Zr3TiO8 [#215]; DFT-PBEsol; lattice constant a 5.057 Å; density 5.774 g/cm³; mean distance to the nearest neighbour 1.997 Å
Si3Ge5 [#6], ε_biax = +1% in the (010) plane; DFT-PBEsol; lattice constant a 6.887 Å; lattice constant b 3.930 Å; lattice constant c 13.07 Å; density 4.201 g/cm³; mean distance to the nearest neighbour 2.414 Å; shortest distance from Si to its first shell of neighbours 2.372 Å
ZrW2TiSi4 [#25], ε_biax = +0.5% in the (100) plane; DFT (LDA); lattice constant a 2.961 Å; lattice constant b 7.996 Å; lattice constant c 5.153 Å; density 8.426 g/cm³; mean distance to the nearest neighbour 2.579 Å; shortest distance from Zr to its first shell of neighbours 2.728 Å
Si2GeSn [#156], ε_biax = +1.5% in the (0001) plane; DFT-PBE; lattice constant a 4.175 Å; lattice constant c 6.767 Å; density 4.024 g/cm³; mean distance to the nearest neighbour 2.500 Å; shortest distance from Ge to its first shell of neighbours 2.446 Å; longest distance from Ge to its first shell of neighbours 2.524 Å
SnSiGe2 [#25]; DFT-PBE; lattice constant a 4.151 Å; lattice constant b 4.204 Å; lattice constant c 5.926 Å; density 4.690 g/cm³; mean distance to the nearest neighbour 2.521 Å; shortest distance from Ge to its first shell of neighbours 2.478 Å
EuPdTl [#62]; PBE+U; lattice constant a 7.594 Å; lattice constant b 4.615 Å; lattice constant c 8.796 Å
GeSi7 [#38], under uniaxial strain of +1% in the [001] direction; DFT-PBEsol; lattice constant a 3.861 Å; lattice constant b 7.713 Å; lattice constant c 11.03 Å; density 2.722 g/cm³; mean distance to the nearest neighbour 2.363 Å; shortest distance from Ge to its first shell of neighbours 2.391 Å
LuEuGa2 [#57]; PBE+U; lattice constant a 5.825 Å; lattice constant b 11.62 Å; lattice constant c 5.647 Å
Tb3Eu2CuBi3 [#193]; PBE+U; lattice constant a 9.499 Å; lattice constant c 6.800 Å
In4Al2As5Sb [Cm]; DFT-r2SCAN; lattice constant a 14.13 Å; lattice constant b 4.277 Å; lattice constant c 12.09 Å; density 5.078 g/cm³; mean distance to the nearest neighbour 2.538 Å; β of the conventional cell 115.3 °
β-gallium oxide [#12], under uniaxial strain of +1% in the [010] direction; DFT-PBE; lattice constant a 12.40 Å; lattice constant b 3.118 Å; lattice constant c 5.886 Å; density 5.632 g/cm³; mean distance to the nearest neighbour 1.891 Å; shortest distance from Ga to its first shell of neighbours 1.860 Å [experiment: Ga2O3 (C2/m): a = 4.982, c = 13.433 Å (298 K, on the paper's own axes); unstrained Ga2O3 (beta, C2/m): density 5.88 g/cm³]
Li2Mn2B2O7 [#11]; PBE+U; lattice constant a 4.701 Å; lattice constant b 12.19 Å; lattice constant c 5.053 Å; β of the conventional cell 111.5 °
MoWO6 [#38]; DFT-PBEsol; lattice constant a 7.393 Å; lattice constant b 5.486 Å; lattice constant c 5.517 Å; density 5.578 g/cm³; mean distance to the nearest neighbour 1.789 Å; shortest distance from Mo to its first shell of neighbours 1.736 Å
La3ScO6 [R3], +1.6% biaxial strain in the (0001) plane; DFT-PBEsol; lattice constant a 6.042 Å; lattice constant c 16.59 Å; density 5.296 g/cm³; mean distance to the nearest neighbour 2.235 Å; shortest distance from La to its first shell of neighbours 2.335 Å; longest distance from La to its first shell of neighbours 2.571 Å
TiNbN2 [#187]; DFT-PBE; lattice constant a 2.934 Å; lattice constant c 5.576 Å; density 6.742 g/cm³; mean distance to the nearest neighbour 2.188 Å; shortest distance from Nb to another atom 2.205 Å
Zn2SnGeN4 [#7], under uniaxial strain of +1.5% in the [001] direction; DFT-PBE; lattice constant a 5.386 Å; lattice constant b 6.636 Å; lattice constant c 5.785 Å; density 6.074 g/cm³; mean distance to the nearest neighbour 1.972 Å; shortest distance from N to its first shell of neighbours 1.883 Å
Ti3Co3Ge2Si [#174], ε_biax = -2% in the (0001) plane; DFT-PBEsol; lattice constant a 5.912 Å; lattice constant c 3.800 Å; density 7.127 g/cm³; mean distance to the nearest neighbour 2.377 Å; shortest distance from Ti to its first shell of neighbours 2.558 Å; longest distance from Ti to its first shell of neighbours 2.654 Å
MoSeTe [#187], ε_biax = -2.25% in the (0001) plane; PBE+D3(BJ); lattice constant a 3.307 Å; lattice constant c 13.34 Å; density 7.950 g/cm³; mean distance to the nearest neighbour 2.612 Å; shortest distance from Se to its first shell of neighbours 2.534 Å; longest distance from Se to its first shell of neighbours 2.534 Å
Nb3Mo3C4 [#99]; DFT-r2SCAN; lattice constant a 3.133 Å; lattice constant c 12.53 Å; density 8.296 g/cm³; mean distance to the nearest neighbour 2.104 Å; shortest distance from C to its first shell of neighbours 2.049 Å; longest distance from C to its first shell of neighbours 2.216 Å
WMo3Se3S3Te2 [#6]; PBE+D3(BJ); lattice constant a 5.650 Å; lattice constant b 3.283 Å; lattice constant c 12.91 Å; density 7.350 g/cm³; mean distance to the nearest neighbour 2.484 Å; β of the conventional cell 90.54 °
Ag2InGaS4 [#82]; DFT-PBE; lattice constant a 5.849 Å; lattice constant c 11.08 Å; density 4.631 g/cm³; mean distance to the nearest neighbour 2.406 Å; shortest distance from In to its first shell of neighbours 2.509 Å; longest distance from In to its first shell of neighbours 2.509 Å
rock-salt ScSb [Fm-3m]; DFT-PBEsol; lattice constant a 5.804 Å; density 5.663 g/cm³; mean distance to the nearest neighbour 2.902 Å [experiment: a = 5.86 Å (rock-salt)]
In3AlSb4 [#47]; DFT-PBEsol; lattice constant a 3.929 Å; lattice constant b 4.659 Å; lattice constant c 11.34 Å; density 6.868 g/cm³; mean distance to the nearest neighbour 3.043 Å
perovskite TiFeO3; DFT-PBEsol (remark: not the ground state); lattice constant a 5.197 Å; lattice constant b 7.405 Å; lattice constant c 5.101 Å; density 5.133 g/cm³; mean distance to the nearest neighbour 1.967 Å; shortest distance from Fe to another atom 2.002 Å [experiment: TiFeO3 (ilmenite, R-3): density 4.7 g/cm³ (from specific gravity)]
InVSe4 [#156], magnetic ordering: ferromagnetic; PBE+D3(BJ); lattice constant a 3.494 Å; lattice constant c 24.43 Å; density 6.192 g/cm³; mean distance to the nearest neighbour 2.627 Å
Ba2LaTaO6 [Pmm2], at 4 GPa; DFT-PBEsol; lattice constant a 4.070 Å; lattice constant b 7.980 Å; lattice constant c 5.110 Å; density 6.910 g/cm³; mean distance to the nearest neighbour 2.121 Å; shortest distance from La to its first shell of neighbours 2.192 Å
Ca6SnGeO2 [#123], ε_biax = +1.2% in the (001) plane; DFT-PBEsol; lattice constant a 6.761 Å; lattice constant c 4.692 Å; density 3.591 g/cm³; mean distance to the nearest neighbour 2.565 Å; shortest distance from Ge to its first shell of neighbours 3.325 Å; longest distance from Ge to its first shell of neighbours 3.381 Å
W3MoS2Se6 [#6], under uniaxial strain of +1.5% in the [010] direction; PBE+D3(BJ); lattice constant a 5.605 Å; lattice constant b 3.297 Å; lattice constant c 12.62 Å; density 8.436 g/cm³; mean distance to the nearest neighbour 2.468 Å; shortest distance from W to its first shell of neighbours 2.393 Å
TiMoSi4 [Amm2]; DFT-PBE; lattice constant a 3.564 Å; lattice constant b 3.485 Å; lattice constant c 13.81 Å; density 4.959 g/cm³; mean distance to the nearest neighbour 2.499 Å; shortest distance from Mo to its first shell of neighbours 2.607 Å
sigma-phase Ta2Al, under uniaxial strain of -0.5% in the [110] direction; DFT-PBEsol; lattice constant a 9.834 Å; lattice constant c 5.173 Å; density 12.91 g/cm³; mean distance to the nearest neighbour 2.639 Å; shortest distance from Ta to its first shell of neighbours 2.567 Å; longest distance from Ta to its first shell of neighbours 3.286 Å [experiment: unstrained Ta2Al (Nb2Al type, P42/mnm): a = 9.828, c = 5.232 Å; unstrained Ta2Al (P42/mnm): density 12.774 g/cm³ (X-ray)]
CuInSn [#107], pressure: 3 GPa; DFT-r2SCAN; lattice constant a 3.101 Å; lattice constant c 12.36 Å; density 8.296 g/cm³; mean distance to the nearest neighbour 2.808 Å; shortest distance from Cu to its first shell of neighbours 2.799 Å; longest distance from Cu to its first shell of neighbours 3.101 Å
ZrTiS2Se2 [#156]; PBE+D3(BJ); lattice constant a 3.559 Å; lattice constant c 11.54 Å; density 4.736 g/cm³; mean distance to the nearest neighbour 2.527 Å; shortest distance from Zr to its first shell of neighbours 2.526 Å; longest distance from Zr to its first shell of neighbours 2.666 Å